Calculated properties

## NbWSSe3 [P3m1], neutral tungsten vacancy, 24-atom supercell, referenced to the pure elements
PET-OMat-S (machine-learned potential) results
remark: doubtful: it includes the strain energy of another functional's geometry
ΔEf: 4.3 eV

## ordered Si0.5Ge0.5 [R-3m], neutral germanium antisite on the silicon site, Ge-rich limit, 64-atom supercell
DFT-PBEsol results
ΔEf: 0.0 eV

## SnSi5C6 [P3m1], neutral carbon vacancy (site 5 of 6), 48-atom supercell, referenced to the pure elements
BLYP results
remark: doubtful: it includes the strain energy of another functional's geometry
ΔEf: 4.1 eV

## PdSeS [P21/c], neutral sulfur antisite on the selenium site, 24-atom supercell, referenced to the pure elements
rev-vdW-DF2 results
ΔEf: -0.2 eV

## zinc-blende AlP [F-43m], neutral Al vacancy, 54-atom cell, P-rich
DFT (r2SCAN) results
remark: doubtful: it includes the strain energy of another functional's geometry
ΔEf: 4.0 eV

## gamma-GaSe [R3m], neutral selenium self-interstitial, biaxially strained by +2% in the (0001) plane, supercell of 64 atoms, selenium-rich
PBE+D3(BJ) results
ΔEf: 0.7 eV

## CaMg3H8 [Immm], neutral hydrogen vacancy (next to 1 Ca, 1 H and 2 Mg), 24-atom supercell, referenced to the pure elements
DFT-PBEsol results
ΔEf: 1.3 eV

## InFe3O6 [R3], neutral iron antisite on the indium site, 40-atom supercell, referenced to the pure elements
DFT-PBEsol results
ΔEf: 0.8 eV

## ordered Ga0.8Al0.2As [Cm], neutral arsenic self-interstitial, 30-atom supercell, referenced to the pure elements
DFT-PBEsol results
remark: doubtful: it includes the strain energy of another functional's geometry
ΔEf: 3.4 eV

## zinc-blende MgTe, neutral lithium at an interstitial site, Mg-rich limit, 32-atom supercell
DFT (LDA) results
ΔEf: 0.5 eV

## SiSn [P1], neutral Si interstitial, 24-atom cell, Si-rich
DFT-PBEsol results
ΔEf: 2.1 eV

## ordered RuCl1.5Br1.5 [Pm], neutral bromine antisite on the chlorine site (site 5 of 6), 32-atom supercell, referenced to the pure elements
DFT (r2SCAN) results
remark: doubtful: it includes the strain energy of another functional's geometry
ΔEf: 0.3 eV

## rock-salt PbSe [Fm-3m], neutral Se vacancy, 32-atom cell, Se-rich
WC results
remark: doubtful: it includes the strain energy of another functional's geometry
ΔEf: 2.3 eV

## ordered Mg0.25Zn0.75O [Pmm2], neutral oxygen vacancy (next to 2 Mg and 2 Zn), 32-atom supercell, referenced to the pure elements
DFT (r2SCAN) results
ΔEf: 5.2 eV

## Ga3P2Sb [I-4m2], neutral gallium antisite on the phosphorus site, 30-atom supercell, referenced to the pure elements
PET-OMat-S (machine-learned potential) results
ΔEf: 1.7 eV

## NiPS3 [C2/m], neutral sulfur vacancy (site 1 of 2), 30-atom supercell, referenced to the pure elements
DFT (LDA) results
remark: doubtful: it includes the strain energy of another functional's geometry
ΔEf: 1.3 eV